With r2SCAN+rVV10, we obtain for orthorhombic SrBi2Ta2O9 (100) with a fcc Co (100) overlayer a minimum distance across the interface d_min of 1.93 angstrom and an interfacial dipole shift of -1.32 eV. With r2SCAN+rVV10, we obtain for rhombohedral AlF3 (01-12) with a TaN (11-20) [P-6m2] overlayer a minimum distance across the interface d_min of 2.12 angstrom and an interfacial dipole shift of -1.48 eV. With r2SCAN+rVV10, we obtain for Pca21 HfO2(100) on Pnma Sr3GeO(010) a minimum distance across the interface d_min of 1.97 angstrom and an interfacial dipole shift of 1.07 eV. With r2SCAN+rVV10, we obtain for cubic ZnSe (100) with a hexagonal MoC (10-10) overlayer a minimum distance across the interface d_min of 2.02 angstrom and an interfacial dipole shift of -0.21 eV.